{"formula": "EuCu2Si2", "sg": "I4/mmm", "xc": "DFT (r2SCAN)", "log moment slope with log volume": 0.04, "hydrostatic bulk modulus [GPa]": 100, "measured": "bulk modulus = 108 GPa (polycrystal, 298 K, derived from Rayleigh wave modulus as 2 c_R, relation checked by LA phonon velocity, Brillouin scattering)"}
{"formula": "La5Ru", "sg": "C2/m", "xc": "DFT (r2SCAN)", "log moment slope with log volume": 6.55, "hydrostatic bulk modulus [GPa]": 21.9}
{"formula": "Nb3CrGa2C2", "sg": "P3m1", "xc": "DFT (r2SCAN)", "log moment slope with log volume": 1.17, "hydrostatic bulk modulus [GPa]": 174}
{"formula": "Ti3CoAu", "sg": "Cmcm", "xc": "DFT (r2SCAN)", "log moment slope with log volume": 1.98, "hydrostatic bulk modulus [GPa]": 138}
{"formula": "Sc2MnPd", "sg": "P4/mmm", "xc": "DFT (r2SCAN)", "log moment slope with log volume": 0.55, "hydrostatic bulk modulus [GPa]": 83.6}
{"formula": "Sc4PN2", "sg": "Cmcm", "xc": "DFT (r2SCAN)", "log moment slope with log volume": -0.12, "hydrostatic bulk modulus [GPa]": 143}
{"formula": "La6TaO12", "sg": "R-3", "xc": "DFT (r2SCAN)", "log moment slope with log volume": 0.31, "hydrostatic bulk modulus [GPa]": 135}
{"formula": "ScCrB4", "sg": "Pbam", "xc": "DFT (r2SCAN)", "log moment slope with log volume": 2.48, "hydrostatic bulk modulus [GPa]": 215}
{"formula": "EuZn5", "sg": "P6/mmm", "xc": "DFT (r2SCAN)", "log moment slope with log volume": 0.04, "hydrostatic bulk modulus [GPa]": 71.4}
{"formula": "WCrMn", "sg": "Imma", "xc": "DFT (r2SCAN)", "log moment slope with log volume": 3.93, "hydrostatic bulk modulus [GPa]": 231}
{"formula": "FeAl5", "sg": "I4/mcm", "xc": "DFT (r2SCAN)", "log moment slope with log volume": 3.36, "hydrostatic bulk modulus [GPa]": 94.9}
{"formula": "VFe8", "sg": "I4/mmm", "xc": "DFT (r2SCAN)", "log moment slope with log volume": 0.90, "hydrostatic bulk modulus [GPa]": 160}
{"formula": "La5SnGe2", "sg": "I4/mcm", "xc": "DFT (r2SCAN)", "log moment slope with log volume": 0.91, "hydrostatic bulk modulus [GPa]": 46.1}
{"formula": "ThVB4", "sg": "Cmmm", "xc": "DFT (r2SCAN)", "log moment slope with log volume": 2.45, "hydrostatic bulk modulus [GPa]": 210}
{"formula": "CoNi2RhIr", "sg": "P21/m", "xc": "DFT (r2SCAN)", "log moment slope with log volume": 1.61, "hydrostatic bulk modulus [GPa]": 239}
{"formula": "Sc6RuIn2", "sg": "P-62m", "xc": "DFT (r2SCAN)", "log moment slope with log volume": -1.30, "hydrostatic bulk modulus [GPa]": 70.7}
{"formula": "ScMgZrTi", "sg": "P4mm", "xc": "DFT (r2SCAN)", "log moment slope with log volume": 2.35, "hydrostatic bulk modulus [GPa]": 65.6}
{"formula": "Pt2NiGa", "sg": "P4/mmm", "xc": "DFT (r2SCAN)", "log moment slope with log volume": 1.16, "hydrostatic bulk modulus [GPa]": 222}
{"formula": "Mn4Co8GaSi3", "sg": "R-3m", "xc": "DFT (r2SCAN)", "log moment slope with log volume": 0.37, "hydrostatic bulk modulus [GPa]": 226}
{"formula": "TbMnSi", "sg": "P4/nmm", "xc": "DFT (r2SCAN)", "remark": "4f moments left out", "log moment slope with log volume": 0.62, "hydrostatic bulk modulus [GPa]": 85.5}
{"formula": "Ti7Nb3Ga3Sb3", "sg": "P-62m", "xc": "DFT (r2SCAN)", "log moment slope with log volume": 3.19, "hydrostatic bulk modulus [GPa]": 135}
{"formula": "Ti2FeNiPt2Al2", "sg": "P-4m2", "xc": "DFT (r2SCAN)", "log moment slope with log volume": 1.62, "hydrostatic bulk modulus [GPa]": 186}
{"formula": "MgMnP", "sg": "P4/nmm", "xc": "DFT (r2SCAN)", "log moment slope with log volume": 1.25, "hydrostatic bulk modulus [GPa]": 67.2}
{"formula": "CuMg2IrO6", "sg": "P21/c", "xc": "DFT (r2SCAN)", "log moment slope with log volume": 1.32, "hydrostatic bulk modulus [GPa]": 121}